Crystal & Symmetry & Case & Method & Remark & Result \\
\hline
Ru$_{5}$Nb$_{2}$Ti$_{3}$ & P4/mmm & - & HSE06 hybrid DFT & - & density of states within about 0.2 eV of the Fermi level 0.381 states/eV per atom \\
Pd3AgTe & P21/m & (010) surface, 4.7 Å film & WC & doubtful: it includes the strain energy of another functional's geometry & surface energy 1.0 J/m² \\